First-principles data

According to DFT (r2SCAN), interstitial Zn in zinc-blende GaAs (space group F-43m) has a net atomic charge of Zn from Bader analysis, defect charge state +2 of 0.68 e, a net atomic charge of Zn from Bader analysis, defect charge state +1 of 0.45 e and a net atomic charge of Zn from Bader analysis, defect charge state 0 of 0.10 e. According to r2SCAN+rVV10, a top Zn atom (originally bonded to 4 F and 1 O) carrying 1 TMEDA (TMEDA = tetramethylethylenediamine) on fluorinated wurtzite ZnO(10-10), with 11.9 F per nm² (1.34 nm² cell) (remark: a state may be metastable; the surface is metastable, as it has a lower form) has a Bader charge q of the zinc atom of 1.32 e, a total ligand charge by Bader partitioning of 0.32 e, a Zn atom outward displacement of 1.42 Å, a shortest surface bond of the Zn atom of 1.98 Å and a number of surface bonds retained by the Zn atom of 3. At the DFT (r2SCAN) level, Zn at the Ga position in CuAu-ordered Ga0.5Al0.5As (atomically ordered alloy) shows a net atomic charge of Zn from Bader analysis, defect charge state -1 of 0.59 e. At the DFT (r2SCAN) level, an interstitial Zn atom in anatase TiO2 shows a net atomic charge of Zn from Bader analysis, defect charge state +2 of 1.32 e. At the r2SCAN+rVV10 level, the added Zn atom (originally bonded to 5 F) carrying 2 acac (the surface has 2 F fewer) on ZnF2(110) with one added ZnF2 unit (1.65 nm² cell) shows a Bader charge q of the zinc atom of 1.45 e, a total ligand charge by Bader partitioning of -1.26 e, a Zn atom outward displacement of 0.27 Å, a shortest surface bond of the Zn atom of 2.04 Å and a number of surface bonds retained by the Zn atom of 2. At the DFT (r2SCAN) level, Zn on Li's site in ferroelectric LiNbO3 (space group R3c) shows a net atomic charge of Zn from Bader analysis, defect charge state +1 of 1.39 e. According to r2SCAN+rVV10, a top Zn atom (originally bonded to 4 Cl) carrying 2 N2H4 on δ-ZnCl2(100) surface (1.82 nm² supercell) has a Bader charge q of the zinc atom of 1.17 e, a total ligand charge by Bader partitioning of 0.40 e, a Zn atom outward displacement of 2.00 Å, a shortest surface bond of the Zn atom of 2.26 Å and a number of surface bonds retained by the Zn atom of 1. At the r2SCAN+rVV10 level, an interstitial Zn atom in InP shows a net atomic charge of Zn from Bader analysis, defect charge state +2 of 0.72 e. At the DFT (r2SCAN) level, an interstitial Zn atom in WO3 (space group P21/c, No. 14) shows a net atomic charge of Zn from Bader analysis, defect charge state +2 of 1.41 e. According to DFT (r2SCAN), interstitial Zn in CaF2 (space group Fm-3m) has a net atomic charge of Zn from Bader analysis, defect charge state +2 of 1.45 e, a net atomic charge of Zn from Bader analysis, defect charge state 0 of 0.20 e and a net atomic charge of Zn from Bader analysis, defect charge state -2 of -1.00 e. At the DFT (r2SCAN) level, Zn on Zr's site in Pb2ZrTiO6 (space group R3m) (remark: this charge state isn't settled) shows a net atomic charge of Zn from Bader analysis, defect charge state -2 of 1.36 e.